Within HSE06 on r²SCAN+rVV10 geometries, 2H-MoS2 (P63/mmc) with Ru on 4.17% of the Mo sites (7.7×10²⁰ cm⁻³) (bulk layered crystal, periodic array of neutral dopants, at the undoped r2SCAN+rVV10 lattice, site symmetry mm2, no spin-orbit coupling) (remark: not checked against measurements; another form is close in energy, and other methods may prefer it) is found to have an energy of the conduction valley at K relative to the band edge in the undoped host of 0.001 eV and a doping-induced change in the energy of the K electron valley above the conduction band edge of -0.057 eV.